First-principles data

- rhombohedral NaErS2(10-14)/tetragonal AlGaAs2(001) [zincblende (100)] interface: r2SCAN+rVV10 work of interfacial separation 0.836 J/m2, smallest cross-interface atomic separation 2.47 angstrom, interface dipole -1.32 eV
- F-43m ErAuSn(100) on Fm-3m HoN(100): r2SCAN+rVV10 with HSE06 band edges (remark: 4f levels left out) valence band discontinuity ΔE_v (positive if higher in ErAuSn) 0.866 eV, conduction band discontinuity ΔE_c (positive if higher in ErAuSn) 0.0629 eV